DFT results

DSH predicts that trigonal In2GaAl3Sb6 (space group #157) has a calculated smallest direct gap of 1.195 eV. rigid-ion Morse (force field) gives orthorhombic Sr3ZnO4 (space group #65) (remark: doubtful: it relaxed to a cell whose proportions differ from the given one's by over 8%) a lowest optical phonon at the zone centre (negative if imaginary) of -129.9 cm⁻¹. LDA (VWN) predicts that trigonal SrCaPCl (space group #156) (remark: doubtful) has a hole mass (harmonic mean over directions) of 1.338 m_e. PET-MAD-S 1.6 (machine-learned potential) predicts that monoclinic CdPb3Sn2S6 (space group #6) has an energy of formation of -0.61 eV per atom. optB86b-vdW predicts that tetragonal PtNiSi (space group #129) has a volume of 12.8 Å³ per atom. PBEsol gives tetragonal YMn2Al2C (space group #123) a net moment of 0.30 μB per atom. r2SCAN gives tetragonal Be2Zn3S4Se (space group #119) a hole mass (harmonic mean over directions) of 0.446 m_e. PBEsol predicts that hexagonal Zr4InO2S (space group #187) has a lowest optical phonon at the zone centre (negative if imaginary) of 67.02 cm⁻¹.